DFT results

With PBEsol ΔSCF on r2SCAN+rVV10 geometries, we obtain for a surface Hf atom (bonded to 6 O and H; 1.4 Å below the adsorbate-free surface's top heavy atom) beside intact adsorbed SiH3(NiPr2) on clean (-111)-oriented monoclinic HfO2 surface (coverage 0.76 per nm²) (remark: its lab check passed, but had no case like this; at best metastable, as a reacted form is lower; less sure for a transition metal in a compound) a core-level Hf 4f7/2 binding-energy shift (relative to the substrate's own line) of -0.03 eV.